DFT results

At the PBEsol on r2SCAN+rVV10 geometries level, a rutile TiO2 supercell (8 formula units) with 1 Ge substituting for Ti ((101)-oriented film, in-plane lattice fixed to that of MoO2, space group P1, axes as in undistorted rutile) (remark: not checked against measurements) shows a site-averaged aa component of the Ti Born effective charge tensor of 4.99 e, a mean Ti BEC along b of 5.35 e, a mean Z*cc(Ti) of 7.18 e, a site-averaged aa component of the Ge Born effective charge tensor of 4.74 e, a mean Ge BEC along b of 4.68 e and a mean Z*cc(Ge) of 5.43 e. At the PBEsol on r2SCAN+rVV10 geometries level, perovskite SrTiO3 with 1 Ti replaced by Hf in a supercell of 4 formula units ((001)-oriented film under +3% biaxial strain, space group P2, pseudocubic setting with a ≤ b) (remark: not checked against measurements; for one orientation of the dopants) shows a site-averaged aa component of the Ti Born effective charge tensor of 5.64 e, a mean Ti BEC along b of 5.64 e, a mean Z*cc(Ti) of 6.71 e, a site-averaged aa component of the O Born effective charge tensor of -2.79 e, a mean O BEC along b of -2.79 e and a mean Z*cc(O) of -3.03 e. At the PBEsol on r2SCAN+rVV10 geometries level, rutile TiO2 with 1 Hf for Ti in 8 formula units (stress-free, space group C2/m, the ideal rutile cell's axes a ≤ b) (remark: not checked against measurements) shows a site-averaged aa component of the Ti Born effective charge tensor of 6.01 e, a mean Ti BEC along b of 6.01 e, a mean Z*cc(Ti) of 7.38 e, a site-averaged aa component of the Hf Born effective charge tensor of 5.88 e, a mean Hf BEC along b of 5.88 e and a mean Z*cc(Hf) of 7.05 e. According to PBEsol on r2SCAN+rVV10 geometries, anatase TiO2 with 1 Ba for Ti and 2 F for O in 8 formula units (lowest arrangement found, stress-free, space group P-42m, the ideal anatase cell's axes a ≤ b) (remark: not checked against measurements) has a site-averaged aa component of the Ti Born effective charge tensor of 6.17 e, a mean Ti BEC along b of 6.17 e, a mean Z*cc(Ti) of 5.63 e, a site-averaged aa component of the Ba Born effective charge tensor of 2.57 e, a mean Ba BEC along b of 2.57 e and a mean Z*cc(Ba) of 3.20 e. According to PBEsol on r2SCAN+rVV10 geometries, a (111)-stacked superlattice of perovskite-structured SrTiO3 and SrZrO3 (space group P21/c, 1 then 1 cation planes repeated, stress-free, pseudocubic axes c ≥ b ≥ a) (remark: not checked against measurements) has a site-averaged aa component of the Ti Born effective charge tensor of 6.60 e, a mean Ti BEC along b of 6.58 e, a mean Z*cc(Ti) of 6.58 e, a site-averaged aa component of the O Born effective charge tensor of -3.01 e, a mean O BEC along b of -3.02 e and a mean Z*cc(O) of -3.02 e. At the PBEsol on r2SCAN+rVV10 geometries level, rutile TiO2 with 2 Ti replaced by P and 2 O by N in a supercell of 8 formula units (lowest in energy of the arrangements tried, relaxed to σij = 0, C2 space group, indexed on the ideal rutile cell with a ≤ b) (remark: not checked against measurements; the rutile cell is partly reconstructed) shows a site-averaged aa component of the Ti Born effective charge tensor of 4.79 e, a mean Ti BEC along b of 4.79 e, a mean Z*cc(Ti) of 7.01 e, a site-averaged aa component of the P Born effective charge tensor of 4.34 e, a mean P BEC along b of 4.34 e and a mean Z*cc(P) of 4.26 e. According to PBEsol on r2SCAN+rVV10 geometries, TiO2 in the rutile structure ((111) film at +3% biaxial strain, space group Cc, the ideal rutile cell's axes a ≤ b) (remark: not checked against measurements) has a site-averaged aa component of the Ti Born effective charge tensor of 5.72 e, a mean Ti BEC along b of 5.72 e, a mean Z*cc(Ti) of 7.46 e, a site-averaged aa component of the O Born effective charge tensor of -2.86 e, a mean O BEC along b of -2.86 e and a mean Z*cc(O) of -3.73 e. At the PBEsol on r2SCAN+rVV10 geometries level, a rutile TiO2 supercell (8 formula units) with 1 Si substituting for Ti ((110) epi layer, fully strained to IrO2, sp. gr. Cm, ideal rutile cell setting, a ≤ b) (remark: not checked against measurements; for one orientation of the dopants) shows a site-averaged aa component of the Ti Born effective charge tensor of 6.01 e, a mean Ti BEC along b of 6.01 e, a mean Z*cc(Ti) of 5.99 e, a site-averaged aa component of the Si Born effective charge tensor of 4.82 e, a mean Si BEC along b of 4.82 e and a mean Z*cc(Si) of 4.86 e. According to PBEsol on r2SCAN+rVV10 geometries, TiO2 in the rutile structure (pseudomorphic (111) layer on WO2, SG C2/c, ideal rutile axes a ≤ b) (remark: not checked against measurements) has a site-averaged aa component of the Ti Born effective charge tensor of 5.37 e, a mean Ti BEC along b of 5.37 e, a mean Z*cc(Ti) of 7.29 e, a site-averaged aa component of the O Born effective charge tensor of -2.69 e, a mean O BEC along b of -2.69 e and a mean Z*cc(O) of -3.65 e. According to PBEsol on r2SCAN+rVV10 geometries, anatase TiO2:La (2 La replacing Ti, 1 O vacancy, 24-formula-unit cell) (lowest-energy ordering found, stress-free Pmm2 structure, ideal anatase setting with a ≤ b) (remark: not checked against measurements; the anatase cell is partly reconstructed; its symmetry isn't settled) has a site-averaged aa component of the Ti Born effective charge tensor of 6.32 e, a mean Ti BEC along b of 6.11 e, a mean Z*cc(Ti) of 5.46 e, a site-averaged aa component of the La Born effective charge tensor of 4.16 e, a mean La BEC along b of 4.23 e and a mean Z*cc(La) of 5.39 e. At the PBEsol on r2SCAN+rVV10 geometries level, perovskite SrTiO3 with 1 Sr replaced by Ba in a supercell of 4 formula units ((001) film at +3% biaxial strain, space group Pmm2, pseudocubic axes a ≤ b) (remark: not checked against measurements; for one orientation of the dopants; its symmetry isn't settled) shows a site-averaged aa component of the Ti Born effective charge tensor of 5.66 e, a mean Ti BEC along b of 5.66 e, a mean Z*cc(Ti) of 6.95 e, a site-averaged aa component of the O Born effective charge tensor of -2.77 e, a mean O BEC along b of -2.77 e and a mean Z*cc(O) of -3.17 e. At the PBEsol on r2SCAN+rVV10 geometries level, anatase TiO2:Be (1 Be replacing Ti, 1 O vacancy, 8-formula-unit cell) (space group P1, fully optimized lattice, most stable atomic arrangement found, axes referred to ideal anatase with a ≤ b) (remark: not checked against measurements) shows a site-averaged aa component of the Ti Born effective charge tensor of 5.77 e, a mean Ti BEC along b of 5.00 e, a mean Z*cc(Ti) of 5.17 e, a site-averaged aa component of the Be Born effective charge tensor of 2.35 e, a mean Be BEC along b of 2.47 e and a mean Z*cc(Be) of 2.88 e. According to PBEsol on r2SCAN+rVV10 geometries, anatase TiO2:Sc (2 Sc replacing Ti, 1 O vacancy, 8-formula-unit cell) (space group P1, fully optimized lattice, most stable atomic arrangement found, axes referred to ideal anatase with a ≤ b) (remark: not checked against measurements; the anatase cell is probably only metastable; the anatase cell is partly reconstructed) has a site-averaged aa component of the Ti Born effective charge tensor of 5.15 e, a mean Ti BEC along b of 4.82 e, a mean Z*cc(Ti) of 5.00 e, a site-averaged aa component of the Sc Born effective charge tensor of 4.36 e, a mean Sc BEC along b of 4.11 e and a mean Z*cc(Sc) of 4.52 e. At the PBEsol on r2SCAN+rVV10 geometries level, anatase-type TiO2 containing 1 interstitial H and 1 Ti-site La for every 8 formula units (space group P1, fully optimized lattice, most stable atomic arrangement found, axes referred to ideal anatase with a ≤ b) (remark: not checked against measurements) shows a site-averaged aa component of the Ti Born effective charge tensor of 6.16 e, a mean Ti BEC along b of 5.80 e, a mean Z*cc(Ti) of 5.41 e, a site-averaged aa component of the La Born effective charge tensor of 4.51 e, a mean La BEC along b of 3.83 e and a mean Z*cc(La) of 4.76 e.